DFT results

## monolayer WSe2 on a polar monolayer of CuBiP2Se6, 2×2 on 1×1 cells, the polar layer strained to fit, the polar layer's dipole towards WSe2, which lies on its side with the Cu
r2SCAN+rVV10 results
remark: not checked against measurements
WSe₂ VBM vs. vacuum below the polar layer: -5.650 eV
conduction band offset of WSe₂ relative to the polar layer: 0.355 eV
lowest conduction-band energy of WSe₂ referred to the vacuum on the polar-layer side of the heterostructure: -3.956 eV